First-principles data

- SiH(CH3)3(ads) → Si(CH3)3(ads) + H(ads) on Mo(110) at a N(CH3)2 precoverage of 4.5 nm⁻², slab area 1.12 × 10⁻¹⁴ cm² per cell: rev-vdW-DF2 (remark: this method missed its lab check on clean surfaces' barriers; the layer rearranges into a higher form than its reference, and a lower one may exist; the clean surface's value is doubtful) ΔΔE_TS (covered − clean, each vs. gas phase) 1.21 eV
- NH3* → NH2* + H* on Ru(10-15) precovered with 1.2 dmbd nm⁻², 1.69 nm² cell, dmbd: 2,3-dimethylbutadiene: r²SCAN+rVV10//rev-vdW-DF2 (remark: the same calculation in rev-vdW-DF2 missed its lab check on clean surfaces' barriers; the clean surface's cell may differ in width) ΔΔE_TS (covered − clean, each vs. gas phase) 0.04 eV
- reaction H2* → 2 H* on Si-terminated IrSi(011) (axes b < a < c) precovered with 7.6 Si per nm², slab area 1.57 × 10⁻¹⁴ cm² per cell: RPBE//rev-vdW-DF2 (remark: the clean surface was searched harder than the layer; the clean surface's value is doubtful; it binds differently on the clean surface) ΔΔE_TS (covered − clean, each vs. gas phase) -0.06 eV
- HCOOH(ads) → COOH(ads) + H(ads) on Ir(211) at a CH2CHCH2 precoverage of 1.8 nm⁻², slab area 1.09 × 10⁻¹⁴ cm² per cell: rev-vdW-DF2 (remark: this method missed its lab check on clean surfaces' barriers; the clean surface's value is doubtful) ΔΔE_TS (covered − clean, each vs. gas phase) 0.08 eV